According to DFT-PBEsol, BaNi2P2 in I4/mmm has a N(E) within ~0.2 eV of E_F of 0.727 states/eV per atom, a direction-averaged Drude plasma frequency of 5.099 eV, a free-carrier plasma energy in the ab plane of 5.627 eV, a bare c-axis plasma frequency ω_p,c of 3.829 eV, a ρ_0λ averaged over transport directions of 9.733 10⁻¹⁶ Ω m² and a product of resistivity and electron mean free path in the ab plane of 7.852 10⁻¹⁶ Ω m².

At the optB88-vdW level, CaZn5 in P6/mmm shows a N(E) within ~0.2 eV of E_F of 0.343 states/eV per atom.